Calculated properties

crystal, space group, method, remark, electron effective mass m* [mₑ]
ZnCd3Se2Te2, #38, DFT-PBEsol, -, 0.05
Na3TaSe4, #121, SCAN, -, 1.06
Ag3NbSe2Te2, #35, DFT-PBEsol, doubtful, 1.00
Rb2Na2TiSe4, #21, DFT (LDA), -, 1.55
PbCd2Se2S, #8, rev-vdW-DF2, -, 0.43
Sc2Te2Se, #9, DFT-r2SCAN, doubtful, 0.92
Na2SnGeCl6, #146, vdW-DF, -, 0.95
SrMgTi2N4, #99, DFT-r2SCAN, doubtful, 0.32
ordered Cs0.5Na0.5S, #44, DFT-PBEsol, -, 0.64
Cd3Mg2SeTe4, #160, DFT-PBEsol, -, 0.11
Mg3HgS4, Cmmm, DFT-r2SCAN, -, 0.26
As4O2S2TeSe, #8, DFT-PBEsol, -, 0.32